[MS1] Al2YBiO6 (space group Cm, no. 8) (remark: doubtful: it includes the strain energy of another functional's geometry): enthalpy of mixing ΔH_mix from the C2/m end members AlBiO3 and AlYO3 = 38.12 meV atom⁻¹